{"formula": "fluorite-type ScH2", "sg": "Fm-3m", "case": "O substituting for H, 6.25% O", "xc": "DFT (LDA)", "density of states within about 0.4 eV of the Fermi energy [states/eV per atom]": 0.254}
{"formula": "CoFe", "sg": "#166", "case": "(11-20) facet, 5.0 Å film", "xc": "DFT (PBEsol)", "workfunction [eV]": 4.30}